Calculated properties

Zr₂TiGeO₈ (Cm), under 15 GPa by PET-MAD-S 1.6 (machine-learned potential) → volume per atom 12.1 A^3/atom
HfZrTiSiO₈ (P2), +2% (100) biaxial strain by r²SCAN → E_strained − E_unstrained 6.832 meV/atom, mean in-plane stress (negative in compression) 4.749 GPa